Calculated properties

Ce<sub>2</sub>AuSi<sub>3</sub> (space group P-6m2, No. 187) / r2SCAN meta-GGA / theoretical band gap 0.00 eV
(NH<sub>4</sub>)<sub>2</sub>OsBr<sub>6</sub> (space group I4/mmm, No. 139) / r²SCAN+rVV10 shifted to the HSE06 gap / refractive index at long wavelengths 2.12 / electronic permittivity 4.48 / refractive index at 589 nm 2.38 / birefringence at long wavelengths 0.123 / birefringence at 589 nm 0.280 / onset of direct absorption at 1 per μm 2.53 eV
Cs<sub>2</sub>(N<sub>3</sub>)Br (space group P4/mbm, No. 127) / r²SCAN+rVV10 / energy above hull 0.0 meV/atom / cohesive energy 3.77 eV/atom / density 4.02 g/cm³
SrNi<sub>2</sub>V<sub>2</sub>O<sub>8</sub> (space group R-3, No. 148) / r²SCAN+U / nearest neighbours (V–O) 1.65 Å / nearest neighbours (Ni–O) 2.05 Å / nearest neighbours (Sr–O) 2.88 Å
Sc<sub>3</sub>IrPd<sub>2</sub> (space group Cmmm, No. 65) / r2SCAN meta-GGA / mean Bader charge (Sc) 1.61 e / mean Bader charge (Ir) -1.98 e / mean Bader charge (Pd) -1.43 e
FeCuZn (space group I4mm, No. 107) / r2SCAN meta-GGA / nearest neighbours (Fe–Cu) 2.57 Å / nearest neighbours (Cu–Zn) 2.58 Å
VClF (space group C2/m, No. 12) / r²SCAN+U+rVV10 / nearest neighbours (V–F) 2.08 Å / nearest neighbours (V–Cl) 2.47 Å
C10H12MnO4P (space group P-1) / r²SCAN+rVV10 shifted to the HSE06 gap / refractive index at 589 nm (at 64° from b) 1.84 / refractive index at 589 nm (at 35° from b) 1.86 / refractive index at 589 nm (at 24° from a) 1.89